## Al-doped rutile TiO2 with 2 Al replacing Ti and 1 O vacancy per 16 formula units, lowest arrangement found, (110) film clamped to the lattice of IrO2, space group Cm, the ideal rutile cell's axes a ≤ b
DFT (PBEsol) results
remark: not checked against measurements; the rutile cell can't hold a distortion that may lower it; for one orientation of the dopants; undoped rutile TiO2 comes out much too soft; includes local shifts around the defects
site-averaged Ti polar displacement δa: 0.046 angstrom
mean polar off-centring of titanium along the b axis: 0.046 angstrom
average c-axis polar displacement of titanium atoms: 0.166 angstrom

## perovskite SrTiO3 with 2 In substituting for Ti and 1 O vacancy per 4 formula units, lowest arrangement found, stress-free, space group Cm, pseudocubic axes a ≤ b ≤ c
r2SCAN+rVV10 results
remark: not checked against measurements; omits the quantum motion that keeps real SrTiO3 non-polar; includes local shifts around the defects
site-averaged Ti polar displacement δa: 0.000 angstrom
mean polar off-centring of titanium along the b axis: 0.116 angstrom
average c-axis polar displacement of titanium atoms: 0.211 angstrom
P_ionic from formal oxidation states: 24.3 μC cm⁻²